Zr6Si2B in P-62m
functional: r2SCAN meta-GGA
elastic shear modulus: 79.3 GPa
Young's modulus of elasticity: 198 GPa
Poisson ratio (ν): 0.25
density: 6.05 g/cm³
incompressibility K: 132 GPa
elastic anisotropy index Aᵁ: 0.07